Calculated properties

## P_Si–H complex near the Si(001)/SiO<sub>2</sub> interface, 3.7 Å into the Si from interface 1
DFT-HSE06 results
remark: one site in one model; its depth differs with its charge; this method missed its lab check
isotropic part of the 29Si hyperfine tensor at the atom with the largest spin, charge state +1: -340.9 MHz